Simulation summary

Crystal  Symmetry  Method  Result
GaAl3P2AsSb  Pmm2, orthorhombic  GFN1-xTB (tight binding)  shear modulus (Hill average) 30.22 GPa; Young's modulus (Hill average) 79.19 GPa; highest zone-centre vibration of the computed cell 402.1 cm⁻¹; energy of mixing from Ga4P2AsSb and Al4P2AsSb in the Pmm2 structure -27.30 meV/atom; Poisson's ratio (Hill average) 0.310; Vickers hardness (empirical estimate) 4.564 GPa
Ge2SiC  R3m, rhombohedral  MACE-MPA-0 (machine-learned potential)  volume 16.2 Å³ per atom